DFT results

triclinic BeAg2SnTeS3 (space group No. 1) by PET-OMat-S (machine-learned potential) => VRH shear modulus G 19.16 GPa, VRH Young's modulus 51.11 GPa, frequency of the highest optical mode at Γ in the computed cell 507.6 cm^-1, enthalpy of mixing ΔH_mix from the I-4 end members BeAg2SnS4 and BeAg2SnTe4 19.04 meV per atom, Poisson's ratio from the Hill-averaged bulk and shear moduli 0.334, longitudinal wave velocity of the polycrystalline aggregate 3.931 km/s